crystal & space group & functional & magnetic moment [μB/atom] \\
\hline
RbLiTcCl$_{6}$ & P$\bar{3}$1c, No. 163 & r²SCAN+rVV10 & 0.00 \\
Na$_{6}$FeBr$_{6}$Cl$_{2}$ & Fm$\bar{3}$m, No. 225 & r²SCAN+U+rVV10 & 0.00 \\
RhPd2Pt3 & P4/mmm & DFT-r2SCAN & 0.43 \\
cubic Rb₂CaMnCl₆ & Fm3̄m & r²SCAN+U+rVV10 & 0.00 \\
CaLa14Sc & P4/mmm & DFT-r2SCAN & 0.00 \\
NaPaBr$_{4}$ & C2/m, No. 12 & r²SCAN+rVV10 & 0.33 \\
CdMnH$_{2}$Cl$_{8}$ & C2/m, No. 12 & r²SCAN+U+rVV10 & 0.25 \\
KTl$_{4}$Np$_{3}$O$_{12}$ & I4/mmm, No. 139 & r²SCAN+U & 0.00 \\
Ba4Co3NbO12 & P1 & r²SCAN+U & 0.00 \\
MnSbO$_{2}$At & P2$_{1}$/m, No. 11 & r²SCAN+rVV10 & 0.00 \\
Fe$_{7}$InN$_{2}$ & Fm$\bar{3}$m, No. 225 & DFT-r2SCAN & 1.76 \\
SrEuCl$_{4}$ & P4/mmm, No. 123 & r²SCAN+rVV10 & 1.17 \\
V$_{7}$S$_{8}$ & P3$_{1}$21, No. 152 & DFT-r2SCAN & 0.07 \\
ZrTiZnIn & P4mm, No. 99 & DFT-r2SCAN & 0.31 \\
MgCrPuO6 & P21/c & DFT-r2SCAN & 0.00 \\
La$_{3}$ScMg & C2/m, No. 12 & DFT-r2SCAN & 0.04 \\